DFT results

Task: estimate the DFT-r2SCAN result for Sc3ZrIr2Rh2 [P4mm].
Answer: density of states N(E) averaged over approximately E_F ± 0.2 eV 0.446 states/eV per atom

Q: What does DFT-PBEsol give for rhombohedral Au₅Sn [R32] (-3% biaxial strain parallel to (112̄0))?
A: The density of states N(E) averaged over approximately E_F ± 0.2 eV is 0.292 states/eV per atom and the mean biaxial stress (tension positive) is -3.777 GPa.